compound & symmetry & case & functional & remark & result \\
\hline
MgAg3B & P63/mmc & - & optB86b-vdW & - & cell volume per atom 15.6 Å³/atom \\
CaHgIn$_{2}$F$_{10}$ & P$\bar{1}$, No. 2 & - & HSE & doubtful & hole effective mass (harmonic mean over directions) 4.079 m0 \\
CsScTe$_{2}$ & R$\bar{3}$m, No. 166 & - & PET-MAD-S 1.6 (machine-learned potential) & without LO-TO splitting & maximum zone-center phonon frequency (no LO-TO splitting) 241 cm^-1 \\
SrZnC$_{2}$O$_{6}$ & R$\bar{3}$, No. 148 & +1.5% biaxial (10$\bar{1}$0) strain at constant perpendicular cell length & HSE & - & theoretical minimum direct band gap 6.612 eV; elastic strain energy 3.093 meV/atom; average in-plane stress (tensile positive) 2.712 GPa \\
ScCuSnS3 & P21/m & - & r²SCAN & - & cell volume per atom 20.1 Å³/atom \\
ZrAgAl & P$\bar{6}$m2, No. 187 & -0.75% [0001] uniaxial strain & r²SCAN & - & cell volume per atom 18.6 Å³/atom \\
Sc3AlIr4 & Im-3m & - & GGA-PBEsol & - & ρ$_{calc}$ 12.49 g/cm^3; mean nearest-neighbour (NN) spacing 2.718 Å; a 6.277 Å; mean separation ⟨d⟩ between scandium and its 8 closest neighbors 2.718 Å; mean separation ⟨d⟩ between aluminum and its 8 closest neighbors 2.718 Å \\
hexagonal TaMoRu3Rh3 & P-6m2 & - & BLYP & doubtful: it includes the strain energy of another functional's geometry & enthalpy of formation -0.22 eV/atom \\
AgInSe$_{2}$ & Pmn2$_{1}$, No. 31 & - & DFT-LDA & - & D(E) averaged from about 0.4 eV below to about 0.4 eV above E$_{F}$ 0.105 states/eV per atom \\
SnSc$_{4}$S$_{7}$ & P$\bar{3}$m1, No. 164 & - & r²SCAN+rVV10 & - & cell volume per atom 21.8 Å³/atom \\
TiWC & P31m, No. 157 & - & PET-OMAD-S (machine-learned potential) & - & stiffness matrix element C44 138.8 GPa; Voigt-Reuss-Hill Poisson ratio ν$_{VRH}$ 0.279; isotropic aggregate V$_{P}$ 6.185 km/s; transverse acoustic velocity v$_{T}$ in polycrystalline form 3.425 km/s; Debye characteristic temperature from elastic data 491.3 K \\
NaLiV$_{2}$S$_{4}$ & P$\bar{3}$m1, No. 164 & - & HSE & - & theoretical E$_{g}$ 0.87 eV \\